xenotime-type HoAsO$_4$ (absolute temperature 600 K) was studied in r2SCAN, where its frequency below which heat is carried in 100 nm grains (50%) equals 76 cm-1 and its frequency below which heat is carried in 100 nm grains (90%) equals 256 cm-1. Ag$_2$InBSe$_4$ (I-4) was studied in r2SCAN, where its strongest Raman line equals 172 cm-1, its strongest Raman line percent of area equals 40, its strongest Raman line efficiency equals 6300 ×10⁻⁹ per cm per sr, its total Raman efficiency equals 16000 ×10⁻⁹ per cm per sr and its mean electronic permittivity equals 8.19.